Simulation summary

According to r2SCAN with HSE06 band edges, N vacancy in Li5La5Si4N12 [P-4b2] (site 8i at 0.03 0.33 0.81) has an emission width at 300 K (electron capture at charge +2) of 0.57 eV.
At the r2SCAN+rVV10 with HSE06 band edges level, Br incorporated on the Se sublattice (Br_Se) in β-gallium monoselenide [P63/mmc] shows an emission width at 300 K (hole capture at charge 0) of 0.45 eV.
At the r2SCAN with HSE06 band edges level, N incorporated on the O sublattice (N_O) in CaO6Sc2Ti [R3] (at (0.02, 0.33, 0.12) on the 9b Wyckoff position) shows an emission width at 300 K (electron capture at charge 0) of 0.69 eV.
According to r2SCAN with HSE06 band edges, C incorporated on the N sublattice (C_N) in Ga2GeN4Zn [I-42m] has an emission width at 300 K (electron capture at charge 0) of 0.46 eV.
According to r2SCAN with HSE06 band edges, the Mg vacancy (V_Mg) in MgS4Zn3 [I-42m] (remark: further charges may be stable) has an emission width at 300 K (electron capture at charge -1) of 0.38 eV.
According to r2SCAN with HSE06 band edges, the H interstitial (H_i) in tin(II) oxide carbodiimide [Pccn] has an emission width at 300 K (electron capture at charge 0) of 0.54 eV.
According to r2SCAN with HSE06 band edges, Mn incorporated on the Mg sublattice (Mn_Mg) in H4K2Mg [I4/mmm] has an emission width at 300 K (electron capture at charge +3) of 0.69 eV.
According to r2SCAN with HSE06 band edges, the Be vacancy (V_Be) in chalcopyrite beryllium silicon nitride has an emission width at 300 K (electron capture at charge -1) of 0.67 eV.
At the r2SCAN with HSE06 band edges level, a U-on-Tm antisite (U_Tm) in O12Tm6U [R-3] (remark: further charges may be stable) shows an emission width at 300 K (electron capture at charge +3) of 0.53 eV.
According to r2SCAN with HSE06 band edges, As incorporated on the O sublattice (As_O) in monoclinic hafnium(IV) oxide (4e Wyckoff site, (x, y, z) = (0.43, 0.17, 0.66)) (remark: further charges may be stable) has an emission width at 300 K (hole capture at charge -1) of 0.62 eV.
According to r2SCAN with HSE06 band edges, F incorporated on the O sublattice (F_O) in AlB6O18Sr6Y [R-3] (on the 18f position with (x, y, z) = (0.01, 0.26, 0.2)) (remark: further charges may be stable) has an emission width at 300 K (hole capture at charge -1) of 1.12 eV.
At the r2SCAN with HSE06 band edges level, Mg incorporated on the Al sublattice (Mg_Al) in AlGa3O6 [R-3] shows an emission width at 300 K (electron capture at charge 0) of 0.72 eV.
At the r2SCAN with HSE06 band edges level, Ce incorporated on the Zn sublattice (Ce_Zn) in Mg2O3Zn [Cmc21] (remark: further charges may be stable) shows an emission width at 300 K (hole capture at charge +1) of 0.57 eV.
According to r2SCAN with HSE06 band edges, Ga incorporated on the C sublattice (Ga_C) in 4H-carborundum [P63mc] (on the 2b lattice site, (x, y, z) = (1/3, 2/3, 0.44)) (remark: further charges may be stable) has an emission width at 300 K (hole capture at charge -1) of 0.41 eV.
According to r2SCAN with HSE06 band edges, a F-on-As antisite (F_As) in AsFSrZn [P4/nmm] (remark: further charges may be stable) has an emission width at 300 K (electron capture at charge +2) of 0.42 eV.
According to r2SCAN with HSE06 band edges, F incorporated on the O sublattice (F_O) in LaO12Sb5 [R-3m] (Wyckoff site 18h, x = 0.12, y = 0.88, z = 0.13) has an emission width at 300 K (hole capture at charge -1) of 0.68 eV.
According to DD-RSH-CAM, the K interstitial (K_i) in anatase titanium(IV) oxide [I41/amd] has an emission width at 300 K (hole capture at charge 0) of 0.73 eV.
At the HSE level, the Mn interstitial (Mn_i) in cubic diamond (carbon) shows an emission width at 300 K (electron capture at charge +1) of 0.39 eV.
According to r2SCAN+rVV10 with HSE06 band edges, the O vacancy (V_O) in hafnium molybdate [P-31c] (12i site at (0.16, 0.5, 0.13)) (remark: further charges may be stable) has an emission width at 300 K (hole capture at charge +1) of 0.80 eV.
At the r2SCAN with HSE06 band edges level, Li on Sr's site in SrSc2O4 [Pnma] shows an emission width at 300 K (electron capture at charge 0) of 0.64 eV.
At the r2SCAN with HSE06 band edges level, a Mg-on-Ge antisite (Mg_Ge) in GeMgO6Te [P-31c] shows an emission width at 300 K (electron capture at charge -1) of 0.73 eV.
At the r2SCAN with HSE06 band edges level, Nd on Ga's site in NdGa3(BO3)4 [R32] shows an emission width at 300 K (electron capture at charge +1) of 0.86 eV.
At the r2SCAN with HSE06 band edges level, C on O's site in Y2WO6 [P212121] (site 4a at 0.18 0.64 0.82) (remark: further charges may be stable) shows an emission width at 300 K (hole capture at charge 0) of 0.69 eV.
At the r2SCAN with HSE06 band edges level, Li incorporated on the Ca sublattice (Li_Ca) in anhydrite (anhydrous calcium sulfate) (remark: further charges may be stable) shows an emission width at 300 K (electron capture at charge 0) of 0.83 eV.
At the r2SCAN with HSE06 band edges level, Mg incorporated on the Lu sublattice (Mg_Lu) in M'-lutetium orthotantalate [P2/c] (remark: further charges may be stable) shows an emission width at 300 K (electron capture at charge 0) of 0.75 eV.
At the r2SCAN with HSE06 band edges level, the O vacancy (V_O) in calcium wolframate [I41/a] (remark: further charges may be stable) shows an emission width at 300 K (electron capture at charge +2) of 0.74 eV.
At the r2SCAN with HSE06 band edges level, Li on Ca's site in Ca6HfO8 [Fm-3m] (remark: further charges may be stable) shows an emission width at 300 K (electron capture at charge 0) of 0.66 eV.
According to r2SCAN with HSE06 band edges, the O vacancy (V_O) in strontium yttrate [Fd-3m] (remark: further charges may be stable) has an emission width at 300 K (electron capture at charge +2) of 0.55 eV.
At the r2SCAN with HSE06 band edges level, Cl on O's site in Mg2(BO3)F [Pnma] (site 4c at 0.03 0.25 0.86) shows an emission width at 300 K (hole capture at charge -1) of 1.13 eV.
At the r2SCAN with HSE06 band edges level, Al vacancy in InAlO3 [P63/mmc] (remark: further charges may be stable) shows an emission width at 300 K (electron capture at charge 0) of 0.47 eV.
At the r2SCAN with HSE06 band edges level, Pb incorporated on the Bi sublattice (Pb_Bi) in tetragonal scheelite bismuth vanadium tetraoxide [I41/a] shows an emission width at 300 K (electron capture at charge 0) of 0.49 eV.
According to r2SCAN with HSE06 band edges, K vacancy in KBaYSi2O7 [P21/c] (remark: further charges may be stable) has an emission width at 300 K (electron capture at charge 0) of 0.79 eV.